Rh₃Ca₂Si₅ [Ibam], (101) surface
functional: r2SCAN
work function Φ: 3.95 eV

2H-Ag, (202̄1) surface
functional: r2SCAN
work function Φ: 4.28 eV
lab value: Ag (fcc, Fm-3m): work function 4.26 eV

La₂GeS [I4₁/amd], (001) surface
functional: r2SCAN
work function Φ: 3.23 eV

Tc₃Sc₂Si₄ [P2₁/c], (102̄) surface
functional: r2SCAN
work function Φ: 3.77 eV